{"formula": "tetragonal KLaSn₂O₆", "sg": "No. 123", "xc": "DFT-r2SCAN", "lattice constant a [Å]": 4.055, "lattice constant c [Å]": 8.167, "density [g/cm³]": 6.324, "mean distance to the nearest neighbour [Å]": 2.186, "mean distance from K to its 12 nearest neighbours [Å]": 2.997}
{"formula": "tetragonal tantalum phosphide", "sg": "No. 109", "case": "B substituting for P (B(P)), 1 out of 18", "xc": "rMS-RPBEl", "remark": "doubtful: it includes the strain energy of another functional's geometry", "substitution energy [eV]": 2.1}
{"formula": "RhCo8", "sg": "I4/mmm", "xc": "SevenNet-0 (machine-learned potential)", "remark": "without LO-TO splitting", "highest zone-center phonon [cm⁻¹]": 253}
{"formula": "orthorhombic CoNi₃Al₃ (100) surface", "sg": "No. 44", "case": "d_slab = 5.3 Å", "xc": "DFT-PBEsol", "surface energy [J/m²]": 2.1}
{"formula": "KRhTe2", "sg": "P-3m1", "case": "(10-10) surface, 14.1 Å film", "xc": "HSE03+SOC", "calculated band gap [eV]": 0.4}
{"formula": "monoclinic HfTiGe₂O₈", "sg": "No. 8", "case": "F substituting for O (F(O)) (site 4 of 8), 1 out of 24", "xc": "TASK", "net spin moment of the cell [μB]": 1, "largest spin moment on one atom [μB]": 0.829}
{"formula": "monoclinic Ga₈P₃As₅", "sg": "No. 8", "case": "Se substituting for P (Se(P)) (site 3 of 3), 1 out of 6", "xc": "DFT-r2SCAN", "lattice constant a [Å]": 25.95, "lattice constant b [Å]": 3.997, "lattice constant c [Å]": 6.885, "mean distance from the doped site to its 4 nearest neighbours [Å]": 2.556, "change in volume per atom [%]": 2.078}
{"formula": "cubic SrLaCoH₆ (110) surface", "sg": "No. 216", "case": "d_slab = 10.3 Å", "xc": "HISS", "largest spin moment on one atom [μB]": 1.477}